First-principles data

SevenNet-0 (machine-learned potential) predicts that Al1 As3 Ga1 In1 (P3m1) has a K_0 of 52 GPa. MACE-MPA-0 (machine-learned potential) predicts that TaVWSi6 (I4mm) has a K_0 of 226 GPa. MACE-MPA-0 (machine-learned potential) predicts that Co1 Cu3 (Pm-3m) has a K_0 of 141 GPa. MACE-MPA-0 (machine-learned potential) gives Al1 Ga1 In1 O6 Sc1 (Cm) a K_0 of 139 GPa. revPBE+D3(BJ) predicts that Al1 Cu1 (P4/mmm) has a K_0 of 132 GPa. DFT-LDA gives Na2Li2Ta3NbO12 (R3) a K_0 of 128 GPa. MACE-MPA-0 (machine-learned potential) gives In1 O3 Sc1 (R3c) a K_0 of 162 GPa. MACE-MPA-0 (machine-learned potential) gives IrCo (C2/m) a K_0 of 270 GPa. DFT (PBE) predicts that Nb1 O8 Sc2 Ta1 (P2) has a K_0 of 172 GPa. MACE-MPA-0 (machine-learned potential) predicts that Li4H8O4I2BrCl (Pm) has a K_0 of 20 GPa. PET-OMat-S (machine-learned potential) predicts that Al4 As3 P1 (P-43m) has a K_0 of 71 GPa. DFT (PBE) gives Au1 Se2 Y1 (P3m1) a K_0 of 31 GPa. PET-OMat-S (machine-learned potential) predicts that As2 Fe1 Mo1 (Pmn21) has a K_0 of 135 GPa. DFT (PBE) gives Pd1 Pt5 Si3 (C2) a K_0 of 198 GPa. DFT (PBEsol) gives Cd1 Hg3 Mg2 S6 (Cm) a K_0 of 59 GPa. DFT (PBE) gives N2 Sc1 Y1 (P4/mmm) a K_0 of 174 GPa. PET-OMat-S (machine-learned potential) predicts that Al2 As3 Ga4 P3 (P1) has a K_0 of 69 GPa. DFT (PBE) predicts that O7 Sc2 Si1 Ti1 (Cm) has a K_0 of 141 GPa. PBE+D3(BJ) gives Cd2TeSe (P-4m2) a K_0 of 44 GPa. MACE-MPA-0 (machine-learned potential) predicts that Al1 In1 O3 (R32) has a K_0 of 186 GPa. SevenNet-l3i5 (machine-learned potential) predicts that MnFeCo2P2 (Pmn21) has a K_0 of 133 GPa. PET-OMat-S (machine-learned potential) predicts that Ge3 Mg4 N8 Si1 (P1) has a K_0 of 150 GPa. DFT (PBEsol) predicts that Al1 As1 Ga2 P2 (Imm2) has a K_0 of 80 GPa. MACE-MPA-0 (machine-learned potential) gives As1 Cr1 In1 O6 (P312) a K_0 of 152 GPa.